First-principles data

crystal; method; remark; thermodynamic threshold (T = 0 K) [eV]
Cl⁻ formation from gaseous MgFCl by electron-induced ion-pair dissociation, leaving MgF⁺; CCSD(T)//ωB97X-D3(BJ); not checked against measurements; 9.01
the gas-phase dissociative ionization e⁻ + TeHMe → TeH⁺ + CH3 + 2 e⁻; B2GP-PLYP-D3(BJ)//ωB97X-D3(BJ); not checked against measurements; 11.12